Simulation summary

1. Sr3Ir2Ge4 (strontium iridium germanide) (C2/m): r2SCAN meta-GGA states at Fermi level with spin-orbit coupling 0.51 per eV per atom